Calculated properties

DFT-r2SCAN gives a Σ9(221) grain boundary in Mo a grain boundary energy per unit area of 2.27 J/m², a grain boundary excess volume of 0.272 angstrom and a specific grain boundary resistance of 0.863 fΩ m².
r2SCAN (VASP, on a learned potential's structure, cutoff ev: 450, mesh ang: 45) predicts that a Σ19(331) grain boundary in Cu has a grain boundary energy per unit area of 0.915 J/m².
r2SCAN (VASP, on a learned potential's structure, mesh ang: 32) gives a (31-40) grain boundary in Ru a grain boundary energy per unit area of 1.951 J/m².